C(Si)–Cᵢ in 4H-carborundum in P6₃mc (4H polytype, charge +1, spin 1/2, on the quasi-cubic site of Si, about Cs symmetry, nucleus: C with 1 C at 1.52 Å and 3 Si at 1.88 to 1.98 Å, 1.52 Å from the atom with the most spin, mean of 2 alike) was studied in PBEsol on HSE06 geometries, where its isotropic ¹³C hyperfine coupling constant equals -9.15 MHz, its b(¹³C) (where A∥ = a + 2b) equals 3.80 MHz and its atomic spin population (Voronoi partitioning) equals 0.041 electrons. Within PBEsol on HSE06 geometries, the Mo(C) defect in diamond (carbon) (charge +1, spin 1/2, about C2v symmetry, nucleus: C with 4 C at 1.50 to 1.56 Å, 2.63 Å from the atom with the most spin, mean of 4 alike) is found to have an isotropic ¹³C hyperfine coupling constant of 28.1 MHz, a b(¹³C) (where A∥ = a + 2b) of 2.24 MHz and an atomic spin population (Voronoi partitioning) of 0.017 electrons.